{"formula": "PuCl3", "sg": "P63/m", "xc": "r2SCAN shifted to the HSE06 gap", "refractive index in the long-wavelength limit": 1.89, "high-frequency dielectric constant": 3.56, "n at 589 nm": 1.92, "double refraction at long wavelengths": 0.061, "Δn(589 nm)": 0.075, "Abbe number Vd": 29}
{"formula": "orthorhombic Ga4CoSr", "sg": "Pmma", "xc": "r²SCAN", "interband contribution to ε2 at 3 eV": 16, "interband contribution to ε2 at 5 eV": 8.4}
{"formula": "rhombohedral Ba3InCmS6", "sg": "R-3c", "xc": "HSE06", "calculated bandgap [eV]": 3.38}
{"formula": "hexagonal Bi2GaZr3Hf3", "sg": "P-62m", "xc": "r²SCAN", "remark": "metallic, and in good metals electrons carry most of the heat", "B/G": 1.93, "longitudinal wave speed cL [km/s]": 4.21, "sound velocity vT (shear mode) [km/s]": 2.33, "average sound speed v_avg [km/s]": 2.59, "Debye temp. [K]": 274, "κph,min [W/mK]": 0.62}